Task: estimate the DFT (r2SCAN) result for rhombohedral CsSr2O6I in #146.
Answer: ⟨ε∞⟩ 3.059, mean long-wavelength refractive index 1.749 and extraordinary minus ordinary refractive index -0.042

Q: What does r2SCAN+D3(BJ)-ATM give for hexagonal BaCdOPo in #186 (remark: doubtful)?
A: The ⟨ε∞⟩ is 6.439 and the mean long-wavelength refractive index is 2.538.